We ran r2SCAN on the point defect Pt_{Cu} in beta-PdCu (sublattice concentration 1/16) (remark: doubtful) and found that its density of states within about 0.4 eV of the Fermi energy is 0.927 states/eV per atom.
When Nb2IrAl3 (P6_3/mmc, no. 194) is calculated with HSE06, the calculated E_g is 0.00 eV.
When Ti12Zn2AlGa (Fm-3) is calculated with SevenNet-0 (machine-learned potential), the B_0 is 106 GPa.
We ran PBEsol on In2Ga2SeTe3 (Cm, no. 8) and found that its cell parameter a is 7.211 Å, its lattice parameter b is 4.191 Å, its c-axis lattice parameter is 13.76 Å, its mass density is 6.743 g cm⁻³, its average distance from each atom to its closest neighbor is 2.901 Å and its mean bond length at the Se site for 6-fold coordination is 2.852 Å.
We ran r2SCAN+rVV10 on the Mg3MnO4(100) surface (I4/mmm, no. 139) (film 4.3 angstroms in thickness) (remark: not the ground state; doubtful: it includes the strain energy of another functional's geometry) and found that its surface energy is 1.12 J/m2.
We ran PBEsol on CsUHfTe5 (Pmma, no. 51) and found that its V/N is 33.0 Å3/atom.
We ran LDA on ReOF2 (C2/m) and found that its density of states within about 0.2 eV of the Fermi energy is 0.212 states/eV per atom.
We ran HSE06 on the MgZn2SSe2(100) surface (I-4m2, no. 119) (film 9.9 angstroms in thickness) and found that its average distance from each atom to its closest neighbor is 2.401 Å, its slab thickness d between the centres of the outermost atoms is 8.435 Å and its shortest interatomic distance is 2.292 Å.